{"formula": "Cd-doped Ge (Fd-3m, 3.12 at.% substitutional Cd, 1.4×10²¹ cm⁻³)", "case": "ordered array of charge-neutral dopants, undoped r2SCAN cell parameters, dopant point group -43m", "xc": "r²SCAN", "remark": "not checked against measurements", "average bond length around Cd [Å]": 2.554, "Cd displacement from the substitutional site [Å]": 0.00, "average bond length of the replaced host atom before doping [Å]": 2.458}